Calculated properties

atomic N overlayer on Al/Cu-terminated η2-CuAl(001) (b < c < a setting), surface cell area 1.23 nm² by rev-vdW-DF2 (remark: not checked against measurements; the surface itself rearranges; lies above a mixture of thinner and denser layers in rev-vdW-DF2) → adlayer formation energy per adsorbate at 2.4/nm², with gas-phase N2 as the reference state -0.61 eV, adlayer formation energy per adsorbate at 4.1/nm², with gas-phase N2 as the reference state -0.69 eV, adlayer formation energy per adsorbate at 6.5/nm², with gas-phase N2 as the reference state -0.78 eV
cyclopentadienyl adsorbates on rhodium (100), surface cell area 1.82 nm² by r2SCAN+rVV10//rev-vdW-DF2 (remark: not checked against measurements; at best metastable in rev-vdW-DF2; a forced packing, past saturation) → E_f per adsorbate at 4.4 nm⁻² (average, referenced to CH4(g) and H2(g)) 5.08 eV
adlayer of dmap on Al-terminated Ni2Al3(10-11), 1.21 nm² cell, dmap: 1-dimethylamino-2-propoxide by r2SCAN+rVV10//rev-vdW-DF2 (remark: not checked against measurements) → average formation energy per adsorbate at a coverage of 0.8 nm⁻², relative to gas-phase CH4, H2O, NH3 and H2 2.34 eV, average formation energy per adsorbate at a coverage of 1.7 nm⁻², relative to gas-phase CH4, H2O, NH3 and H2 2.44 eV, average formation energy per adsorbate at a coverage of 2.5 nm⁻², relative to gas-phase CH4, H2O, NH3 and H2 2.73 eV, average formation energy per adsorbate at a coverage of 4.1 nm⁻², relative to gas-phase CH4, H2O, NH3 and H2 3.36 eV, average formation energy per adsorbate at a coverage of 5.0 nm⁻², relative to gas-phase CH4, H2O, NH3 and H2 3.75 eV
an adlayer of N(CH3)2 on Al/Ru-terminated RuAl(110), 1.01 nm² cell by r2SCAN+rVV10//rev-vdW-DF2 (remark: not checked against measurements; at best metastable in rev-vdW-DF2; a forced packing, past saturation; the slab's lower magnetic state isn't used) → ΔEf per adsorbate at θ = 7.9 nm⁻² (ref. CH4(g), NH3(g), H2(g)) 3.56 eV
D0₂₃-ZrAl3(110) (Al-terminated) with an adlayer of C atoms, surface cell area 1.47 nm² by optB88-vdW//rev-vdW-DF2 (remark: not checked against measurements; lies above a mixture of thinner and denser layers in rev-vdW-DF2) → E_f per adsorbate at 2.0 nm⁻² (average, referenced to CH4(g) and H2(g)) 1.94 eV